Calculated properties

With DFT (PBEsol), we obtain for Bi2CoLa4 (space group No. 139) (remark: without LO-TO splitting) a top zone-centre optical mode of 138 cm^-1. Calculations on RhZrLiGe (space group No. 216) with DFT (r2SCAN) (remark: without LO-TO splitting) yield a top zone-centre optical mode of 402 cm^-1. With PET-OMat-S (machine-learned potential), we obtain for Al5GaP5Sb (space group No. 156) (remark: without LO-TO splitting) a top zone-centre optical mode of 450 cm^-1. With DFT (PBEsol), we obtain for MoPt2TeSe5 (space group No. 8) (remark: without LO-TO splitting) a top zone-centre optical mode of 310 cm^-1. With PET-OMat-S (machine-learned potential), we obtain for PdHf3 (space group No. 223) (remark: without LO-TO splitting) a top zone-centre optical mode of 199 cm^-1. With MACE-MPA-0 (machine-learned potential), we obtain for Ca3MgO (space group Pm-3m) (remark: without LO-TO splitting) a top zone-centre optical mode of 220 cm^-1. Calculations on PbPd7 (space group No. 225) with hybrid DFT (HSE06) (remark: without LO-TO splitting) yield a top zone-centre optical mode of 207 cm^-1. Calculations on BeCd2Te2Se (space group Cm) with PET-MAD-S 1.6 (machine-learned potential) (remark: without LO-TO splitting) yield a top zone-centre optical mode of 478 cm^-1. With PET-OMat-S (machine-learned potential), we obtain for Hg3SeTe2 (space group No. 119) (at 2 GPa) (remark: without LO-TO splitting) a top zone-centre optical mode of 149 cm^-1. Calculations on In2AlCu3Ir6 (space group No. 12) with PET-OMat-S (machine-learned potential) (remark: without LO-TO splitting) yield a top zone-centre optical mode of 329 cm^-1. With PET-OMat-S (machine-learned potential), we obtain for CuPtZr3Hf3 (space group No. 146) (remark: without LO-TO splitting) a top zone-centre optical mode of 222 cm^-1. With GFN1-xTB (tight binding), we obtain for a nanosheet of WS2 (-1% biaxial strain in its plane) (remark: without LO-TO splitting) a top zone-centre optical mode of 456 cm^-1. Calculations on CrMo6Ti (space group No. 65) with DFT (PBEsol) (remark: without LO-TO splitting) yield a top zone-centre optical mode of 315 cm^-1. Calculations on GdAgGe (space group P63/mmc) with PET-OMat-S (machine-learned potential) (remark: without LO-TO splitting) yield a top zone-centre optical mode of 204 cm^-1. With DFT (PBEsol), we obtain for Zn2CaRb2S4 (space group No. 12) (remark: without LO-TO splitting) a top zone-centre optical mode of 325 cm^-1. With PET-OMat-S (machine-learned potential), we obtain for In2Zn (space group No. 225) (remark: without LO-TO splitting) a top zone-centre optical mode of 115 cm^-1.